First-principles data

1. tetragonal Ni3Pd5Ag [I4mm]: GGA-PBEsol calculated band gap 0.00 eV
2. monoclinic Sn2VO5 [P21/c]: r²SCAN+U+rVV10 calculated band gap 0.97 eV
3. MoOCl3 [P-421m]: r²SCAN+U+rVV10 calculated band gap 1.47 eV
4. triclinic Cs10MnGa9O20(OH)4 [P1]: HSE06 calculated band gap 1.61 eV
5. triclinic KSiNH4F14 [P1]: HSE06 calculated band gap 6.87 eV
6. InSi2Sb [P21]: r²SCAN+rVV10 calculated band gap 0.89 eV
7. orthorhombic NaCrP2S6 [Fdd2]: HSE06 calculated band gap 3.02 eV
8. rhombohedral ZnGa4As4S [R3m]: HSE06 calculated band gap 1.35 eV
9. orthorhombic AuScGeO5 [Pmma]: r²SCAN calculated band gap 1.55 eV
10. tetragonal Cs4SnTe4 [I-42m]: HSE06 calculated band gap 2.41 eV
11. tetragonal AgClF [P41]: HSE06 calculated band gap 1.69 eV
12. orthorhombic LiWSbO6 [Pbcn]: DD-r²SCANH with spin-orbit coupling calculated band gap 5.41 eV
13. triclinic BaFeTe3 [P-1]: r²SCAN calculated band gap 0.23 eV
14. trigonal MgTeO3 [P-31c]: HSE06 calculated band gap 4.48 eV
15. Cr5B2 [P4/mbm]: r²SCAN calculated band gap 0.00 eV
16. rhombohedral TiSnSi2Se6 [R3]: r²SCANh calculated band gap 1.27 eV
17. tetragonal Nb4Si [P4bm]: r²SCAN calculated band gap 0.00 eV
18. orthorhombic ScTiSbO6 [P21212]: r²SCAN+rVV10 calculated band gap 3.19 eV
19. tetragonal MgMnO2 [I41/amd]: r²SCAN+U calculated band gap 2.74 eV
20. Heusler Ru2TiSn: r²SCAN calculated band gap 0.14 eV
21. tetragonal Mn2SnSiO6 [I41/acd]: r²SCAN+U+rVV10 calculated band gap 2.21 eV
22. orthorhombic Ti2MoN4 [Pnma]: r²SCAN calculated band gap 0.00 eV
23. hexagonal Nb4P3N [P-6m2]: r²SCAN+rVV10 calculated band gap 0.00 eV
24. hexagonal K2HgSn [P63/mmc]: HSE06 with spin-orbit coupling calculated band gap 0.37 eV
25. tetragonal CoAl3 [P42/mnm], NSP calculation: r²SCAN calculated band gap 0.00 eV
26. monoclinic HfTi3O5 [Pm]: r²SCAN+U calculated band gap 0.51 eV
27. rhombohedral Mg3GeO5 [R-3m]: r²SCAN calculated band gap 4.42 eV
28. cubic Re4Ge3 [I-43d]: r²SCAN calculated band gap 0.00 eV
29. HfTiS6 [P-1]: an optimally tuned hybrid with spin-orbit coupling calculated band gap 1.51 eV
30. monoclinic NbO2 [P21/c]: HSE06 calculated band gap 1.18 eV; vs experimental value: NbO2 (I41/a): band gap 0.88 eV
31. Zr2CO6 [P-1]: r²SCAN+rVV10 calculated band gap 4.28 eV
32. orthorhombic CrVTe4 [Pnma]: optB88-vdW calculated band gap 0.00 eV